Formula  Space group  System  expt.  Functional  Result
cubic Ti5Fe7Sb4  P-43m  -  -  r2SCAN meta-GGA  bulk modulus 139 GPa
Cu3Ag3Sn2  P-6m2  -  -  r2SCAN meta-GGA  magnetic moment 0.00 μB per atom
rhombohedral BiAsTe3  R3m  -  -  HSE06 hybrid DFT  computed least direct gap 0.77 eV
hexagonal LiAl3B8  P6/mmm  spin-orbit: if heavy  -  linear response in r²SCAN  electron-phonon coupling λ 0.33
monoclinic Mg2AlTi9N12  P2/m  -  -  r2SCAN meta-GGA  redness a* less yellowness b* -6.0
orthorhombic Ni5Al6O14  Pmma  -  -  r2SCAN meta-GGA  largest atomic moment 1.60 μB; magnetisation 0.00 T; lead of parallel spins over the best other order -121 meV per magnetic atom
Rb4Pt3S5  P63/mcm  -  -  r2SCAN meta-GGA  bulk modulus 28 GPa
monoclinic BiAsO3  P21/c  -  -  r²SCAN+D4  formation energy -1.36 eV per atom
hexagonal HfN  P63/mmc  -  -  r²SCAN, for the best-conducting or the mean polarisation  energy of the lowest plasmon for the best-conducting or the mean polarisation 3.44 eV
tetragonal CsBaP  P4/nmm  -  -  r²SCAN+rVV10  density 4.00 g/cm³; energy above competing phases 49 meV/atom; cohesive energy 3.06 eV/atom
ilmenite-type MgGeO3  R-3  -  -  G₀W₀@r²SCAN, with spin-orbit coupling where it matters, at 300 K  density-of-states mass of the holes by G0W0 8.01 mₑ
(10-10)-oriented cinnabar-type HgSe surface  P3121  -  HgSe (F-43m): ionisation energy 5.8 eV (photoelectric threshold)  r²SCAN+rVV10  ionization energy 5.68 eV